Calculated properties

phosphosilicate glass with one P to eight Si (modelled as Si32P4O74), one NO molecule, at one cell's bottleneck, in a ring of 12 Si, 1 P and 13 O atoms, centred 2.22 Å from the nearest atom of the undisturbed glass, closest contact O to O 2.51 Å, at the transition state
functional: r2SCAN+rVV10
remark: the glass is a bond-switching model; the search can miss sites where the gas takes an electron or reacts
net charge of the molecule from Bader analysis: -0.02 e
integrated spin density on the molecule divided by the free-molecule value: 0.97
bond length of the molecule: 1.164 Å
max. atomic displ. (host atoms): 0.42 Å
glass strain energy: 0.29 eV

pristine Ru(0001), C atom (in C6H18HfN3; bonded to 3 H and N; C-N 1.45 Å; one of 5 alike) of the adsorbed product of the step Hf(NMe2)4 → Hf(NMe2)3* + NMe2*, coverage 0.99 per nm²
functional: r2SCAN on r2SCAN+rVV10 geometries
remark: the product may have lower forms
initial-state Bader charge of C (no core hole): 0.36 e
initial-state ΔBE(C 1s) range across like atoms (max − min): 0.10 eV